| crystal | symmetry | method | elastic shear modulus [GPa] | Young's modulus (Y) [GPa] |
|---|---|---|---|---|
| In$_{2}$Ba$_{5}$Se$_{8}$ | Fmm2 | r2SCAN | 16 | 40 |
| InCsSb$_{2}$As$_{2}$ | C222$_{1}$ | r2SCAN+rVV10 | 13 | 32 |
| Lu3AsSeS | Imm2 | r2SCAN | 56 | 140 |
| GaInTe$_{5}$ | I$\bar{4}$ | r2SCAN+rVV10 | 18 | 44 |
| Ni3InGa2 | P212121 | PBEsol | 48 | 130 |
| LiCaGa2 | Cmcm | r2SCAN+rVV10 | 34 | 80 |
| YSi$_{9}$O$_{2}$ | P$\bar{3}$m1 | r2SCAN | 66 | 165 |
| Y2Sn3Te6 | C2/m | r2SCAN+rVV10 | 24 | 61 |
| BiRbO$_{2}$ | C2/c | r2SCAN+rVV10 | 17 | 44 |
| Sc$_{2}$SiSe | I4$_{1}$/amd | r2SCAN+rVV10 | 55 | 135 |
| TaMg$_{2}$N$_{3}$ | C2/m | r2SCAN | 149 | 358 |
| OsTa$_{2}$C$_{3}$ | P$\bar{6}$2m | r2SCAN | 162 | 412 |
| Bi$_{2}$BaK$_{2}$ | R$\bar{3}$m | r2SCAN+rVV10 | 13 | 33 |
| ordered Cs$_{2}$Hg$_{0.5}$Cd$_{0.5}$Sn | Pmma | r2SCAN+rVV10 | 5 | 13 |
| YMg9 | P-6m2 | r2SCAN | 18 | 47 |
| Al$_{2}$InSb$_{3}$ | Imm2 | r2SCAN+rVV10 | 29 | 73 |
| Pb$_{3}$In$_{4}$Hg$_{2}$ | P$\bar{3}$m1 | r2SCAN | 5 | 14 |
| PbBaCs$_{2}$F$_{6}$ | P2$_{1}$/c | r2SCAN | 12 | 32 |
| Pd2Ga3Ge | P-4m2 | r2SCAN | 18 | 52 |
| ordered K$_{1.5}$Li$_{0.5}$MgGeO$_{4}$ | Pca2$_{1}$ | r2SCAN+rVV10 | 32 | 80 |
| Hf$_{2}$Te$_{3}$ | R$\bar{3}$ | r2SCAN+rVV10 | 40 | 100 |
| Ni(BrO3)2 | P21 | r2SCAN+U | 20 | 50 |
| HgSrNaKSbAs | Pmc2$_{1}$ | r2SCAN | 15 | 37 |
| MnSi(BO3)2 | R-3 | r2SCAN+U | 95 | 242 |